r²SCAN+D4 gives trigonal Te a calculated smallest direct gap of 0.371 eV. Experimentally, it has a band gap of 0.33 eV (0 K).